Computed values

Formula & Symmetry & System & Theory & Remark & Highest optical phonon frequency at Γ [cm^-1] \\
\hline
rhombohedral strontium hexafluorotitanate & R-3m, no. 166 & (0001)-plane biaxial strain: -2.25%, cell clamped out of plane & PBEsol & without LO-TO splitting & 640 \\